Computed values

## hexagonal diplatinum silicide
revTPSS results
electronic DOS in a window of about ±0.2 eV centered on the Fermi energy: 0.207 states/eV per atom